Computed values

## gas-phase dissociation Si(OMe)3(OPh)⁺ → Si(OMe)3 + OPh⁺
ωB97M-V//ωB97X-D3(BJ) results
remark: not checked against measurements
D(0 K): 5.33 eV

## Si(100)(2×1) with 0.5 ML OH and 0.5 ML H paired on each dimer, with OH confined to one side of the row, C atom (in C6H16HfN2; bonded to 3 H and N; one of 2 alike) of the adsorbed product of the step O-H* + O-Hf(NEtMe)3* → (O)2Hf(NEtMe)2* + HNEtMe (earlier: Hf(NEtMe)4 binds at O-H and loses NEtMe as HNEtMe), coverage = 0.85/nm2
PBEsol ΔSCF on r2SCAN+rVV10 geometries results
remark: not checked against measurements; the product may have lower forms
C 1s core-electron binding energy (CEBE) relative to that of C with 3 H and one N as bonded neighbors in the free TEMAH molecule: -0.45 eV

## a-Al<sub>2</sub>O<sub>3</sub>/a-InGa<sub>3</sub>Zn<sub>2</sub>O<sub>8</sub> interface with a nearby oxygen vacancy, a-InGa<sub>3</sub>Zn<sub>2</sub>O<sub>8</sub> side, 4.9 Å from interface 1, local coordination 1 Ga + 1 In + 1 Zn
DFT (r2SCAN) results
remark: one site in one model; one charge is only metastable; the glass itself may hold the carrier; a lower structure may be missing; the same calculation in HSE06 missed its lab check
trap energy E<sub>T</sub> − E<sub>V</sub> for the +2/+1 transition, with respect to the a-InGa<sub>3</sub>Zn<sub>2</sub>O<sub>8</sub> valence band: 1.76 eV
trap energy E<sub>T</sub> − E<sub>V</sub> for the +2/0 transition, with respect to the a-InGa<sub>3</sub>Zn<sub>2</sub>O<sub>8</sub> valence band: 1.79 eV

## Ru(0001) surface with a 1/4 ML p(2×2) oxygen adlayer in hcp hollow sites, Cl atom (bonded to 3 Ru of the surface) of the adsorbed product of the step TiCl4 → TiCl3* + Cl*, coverage = 0.99/nm2
PBEsol ΔSCF on r2SCAN+rVV10 geometries results
remark: its lab check passed, but had no case like this; the product may have lower forms
Cl 2p3/2 BE (vs. E<sub>F</sub>, one-point calibration to experiment): 198.73 eV

## the aqueous cleavage of the Si-C bond of Si(OH)3-CH2SiH3 (a cluster model of SiC or SiCO) by HF2⁻, 1 further explicit water, etchant at 1 mol/L, associative path
ωB97M-V/SMD//B3LYP-D4 results
remark: this method missed its lab check; the change with temperature is unreliable; B3LYP-D4 and ωB97M-V disagree, so the saddle may be misplaced; with so few waters the separated reactants lie too high, so the etchant seems too reactive
overall free-energy barrier ΔG‡ (80 °C, largest climb from the reactants or any earlier minimum): 144.4 kJ mol⁻¹
base-10 logarithm of the per-bond Eyring rate in s⁻¹ at 80 °C and an etchant concentration of 1 mol L⁻¹: -8.5

## C49 TiSi<sub>2</sub>
TASK results
remark: not checked against measurements
ρ₀λ product along a (constant mean free path approximation): 19.0 ×10⁻¹⁶ Ω m²
b-axis ρ₀λ figure of merit in the constant-mean-free-path approximation: 45.0 ×10⁻¹⁶ Ω m²
ρ₀λ product along c (constant mean free path approximation): 17.7 ×10⁻¹⁶ Ω m²
product of bulk resistivity and electron mean free path, averaged over current directions, with constant mean free path: 22.9 ×10⁻¹⁶ Ω m²

## amorphous SiO<sub>2</sub> surface carrying 4.1 × 10¹⁴ OH/cm², band of the antisymmetric Si-O stretch of O bonded to C and Si (mixed with the skeletal bend at Si bonded to C and three O; one mode per cell) at the reacting site after the step O-H* + SiPh(OMe)3 → O-SiPh(OMe)2* + MeOH, simulation cell of 1.5 nm²
r2SCAN+rVV10 results
remark: one small patch, and a learned potential made the glass; the product may have lower forms
mean internuclear distance r of the bonds taking part in the stretch: 1.630 Å
longitudinal interatomic force constant (Cartesian IFC) of the bond: 25.5 eV/Å²
relative weight of the specified vibration in the band: 57 %

## glassy InGaZnO<sub>4</sub>, O atom (bonded to 1 In, 1 Ga and 2 Zn; 3.20 Å from the defect) at an O vacancy (charge 0; the missing O was bonded to 2 In, 1 Ga and 1 Zn; nearest metals Ga at 1.4 Å, In at 2.0 Å, Zn at 2.5 Å, In at 2.7 Å and Zn at 3.2 Å)
LAK on r2SCAN geometries results
remark: such values missed their lab check; a learned potential made the glass
electric quadrupole coupling constant C_Q of the O-17 nucleus: -3.32 MHz

## amorphous Al<sub>2</sub>O<sub>3</sub> film on bixbyite-phase In<sub>2</sub>O<sub>3</sub>(001), In atom (bonded to 5 O at 2.06 to 2.38 Å; 2.5 Å from the defect's centre; 0.9 Å into the bixbyite In2O3 from the interface) at an O vacancy (charge +2; 1.2 Å into the amorphous Al2O3 from the interface) in a stack
r2SCAN ΔSCF on HSE06 geometries results
remark: atoms' shifts narrowly missed their lab check; one small model of the interface
In 3d chemical shift relative to the same atom in the absence of the defect: 1.01 eV

## initially clean cubic TaN(100) after adsorption of 20.8 F atoms per nm², cell area 0.77 nm²
r2SCAN+rVV10 results
remark: a rebuilt layer, which a real surface needn't reach; from a provisional projection; r2SCAN+rVV10's magnetism here may be an artefact; the slab may be too thin; the starting surface has a lower form
back-bond strength as mean ICOHP before modification, Ta–N bonds that stay intact at surface Ta bonding to 1 added F: -3.91 eV
⟨ICOHP⟩ of intact Ta–N backbonds, after modification, surface Ta with 1 added F: -4.06 eV

## cubic CdS [F-43m, no. 216], interstitial tantalum (Ta<sub>i</sub>)
G0W0@r2SCAN + r2SCAN relaxation energies results
remark: a lower state may be missing; spin-orbit coupling matters here, and is left out; less sure for a partly filled d or f shell; an unsure finite-size correction; not converged with the cell's size; not checked against measurements
trap level E<sub>t</sub> − E<sub>v</sub> (4+/5+): 0.71 eV

## amorphous In-Ga-Zn oxide (In:Ga:Zn = 1:3:6), O atom (bonded to 1 Ga and 2 Zn; 3.05 Å from the defect) at an O vacancy (charge +2; the missing O was bonded to 1 Ga and 2 Zn; nearest metals Zn at 1.9 Å, Ga at 2.4 Å, Zn at 2.5 Å, Ga at 2.8 Å and Zn at 3.6 Å)
HSE06 on r2SCAN geometries results
remark: such values missed their lab check; a learned potential made the glass
electric quadrupole coupling constant C_Q of the O-17 nucleus: -6.07 MHz